Simulation summary

1. ordered ZnSe₀.₂₅S₀.₇₅ (space group P4̄3m, #215), Sb incorporated on the S sublattice, ordered alloy: DFT-HSE06 (remark: this charge state isn't settled) nearest-neighbour Sb–S distance, charge state +5 2.50 Å, off-center distance of the Sb dopant, charge state +5 1.87 Å, nearest-neighbour Sb–Zn distance, charge state +2 2.70 Å, off-center distance of the Sb dopant, charge state +2 0.43 Å, nearest-neighbour Sb–Zn distance, charge state +1 2.67 Å, off-center distance of the Sb dopant, charge state +1 0.01 Å